Computed values

Q: What does PET-OMAD-S (machine-learned potential) give for YCu4Al8 in No. 139 (biaxial ε∥ = -1.5%, (001) plane)?
A: The volume is 14.6 Å³/atom.

Task: estimate the PBE0@PBE result for SnSiO4 in P63 (at 12 GPa).
Answer: computed minimum direct band gap 5.684 eV

Q: What does PBE give for Co5Zn3Ge2 in No. 63?
A: The net magnetization is 0.43 Bohr magnetons per atom.

Q: What does PBE0 give for ordered Mg0.2Zn0.8S in No. 160 (-2.4% [11-20] uniaxial strain)?
A: The computed band-gap energy is 4.08 eV.